Formula & Space group & Case & Functional & Remark & E$_{form}$ [eV] \\
\hline
ordered In$_{0.5}$Ga$_{0.5}$P$_{0.25}$Sb$_{0.75}$ & R$\bar{3}$m, No. 166 & neutral In$_{\mathrm{i}}$ center, 32-atom supercell, elemental reference states & DFT (LDA) & doubtful: it includes the strain energy of another functional's geometry & 0.23 \\
Hf$_4$N$_5$ & I4/m, No. 87 & neutral Va$_{\mathrm{N}}$ center (5-fold site), supercell size: 36 atoms, chemical potential limit: N-rich & DFT-HSE06 & doubtful: it includes the strain energy of another functional's geometry & 3.70 \\
CaLaRh$_2$ & P4/mmm, No. 123 & neutral La$_{\mathrm{Ca}}$ center, 32-atom supercell, elemental reference states & DFT-HSE06 & doubtful: it includes the strain energy of another functional's geometry & -0.56 \\
Ga$_3$PSb$_2$ & R3, No. 146 & neutral Va$_{\mathrm{Sb}}$ center (site 2 of 2), 24-atom supercell, elemental reference states & DFT-HSE06 & doubtful: it includes the strain energy of another functional's geometry & 2.76 \\
Ta4Nb3W & P4/mmm & neutral Nb-on-Ta antisite (14-fold site), 32-atom cell, from the pure elements & DFT-PBEsol & - & 0.04 \\
Ag$_5$Cu$_2$ & C2/m, No. 12 & neutral Ag$_{\mathrm{i}}$ center, supercell size: 35 atoms, chemical potential limit: Cu-rich & r2SCAN+SOC & doubtful: it includes the strain energy of another functional's geometry & 2.42 \\
Au$_2$Cu$_2$Sn & P4/mbm, No. 127 & neutral Va$_{\mathrm{Sn}}$ center, 30-atom supercell, elemental reference states & PET-OMat-S (machine-learned potential) & - & 1.03 \\
Rb$_4$NiO$_4$ & C2/m, No. 12 & neutral Va$_{\mathrm{Rb}}$ center (6-fold site), 36-atom supercell, elemental reference states & DFT-HSE06 & doubtful: it includes the strain energy of another functional's geometry & 2.46 \\
LaIrAuAl5 & Imm2 & neutral Ir vacancy, 32-atom cell, from the pure elements & DFT-PBEsol & - & 2.81 \\
BiGaSe3 & P-1 & neutral F interstitial, 30-atom cell, from the pure elements & DFT (LDA) & doubtful: it includes the strain energy of another functional's geometry & -2.46 \\
Cd4SnSe5 & C2/m & neutral Se vacancy (site 3 of 3), 30-atom cell, from the pure elements & DFT-HSE06 & doubtful: it includes the strain energy of another functional's geometry & 2.68 \\
Li$_3$AlGa$_2$O$_6$ & Cm, No. 8 & neutral Va$_{\mathrm{O}}$ center (site 3 of 4), 36-atom supercell, elemental reference states & DFT-HSE06 & - & 5.31 \\